Simulation summary

rev-vdW-DF2 gives the surface step Nb(CH3O)(ads) → Nb(ads) + CH3O(ads) on NbSi2(10-12) with Si termination (remark: the surface itself rearranges; a much lower path may exist; an earlier saddle may be higher) a TS Nb···O distance (bond cleavage) of 2.70 Å, an imaginary frequency of the transition state (magnitude, rigid slab) of 30 cm^-1, a net atomic Bader charges summed over the adsorbate in the transition state of -0.13 e and an E_ZPE(TS) − E_ZPE(IS) of 0.00 eV.